DFT results

Calculations on tetragonal ZnCdSi2As4 in I-4, tetragonal with HSE06 hybrid DFT yield an E_f of -0.22 eV per atom.